Computed values

According to r²SCAN+U+rVV10, MoSiO5 (P4/n) has a ΔEf of -2.37 eV per atom.
At the DFT (r2SCAN) level, the Ni-Tl-Pb-Bi compound Ni2TlPb2Bi4 (Pmn21) shows a ΔEf of 0.01 eV per atom.
According to r²SCAN+rVV10, the silver aluminum fluoride AgAlF6 (C2/m) has a ΔEf of -2.44 eV per atom.
At the DFT (r2SCAN) level, the Sc-Os-In-Ga compound Sc6Os6InGa16 (Fm-3m) shows a ΔEf of -0.48 eV per atom.
According to DFT (r2SCAN), the lithium calcium niobium oxide LiCa6Nb16O32 (P2) has a ΔEf of -2.82 eV per atom.
At the r²SCAN+rVV10 level, Ag3TaPo4 (P-43m) shows a ΔEf of 0.01 eV per atom.
At the r²SCAN+U level, NaLiCa2Mn2V4P6O24 (P1) shows a ΔEf of -2.63 eV per atom.
According to DFT (r2SCAN), Pd5Be4P (Cmmm) has a ΔEf of -0.48 eV per atom.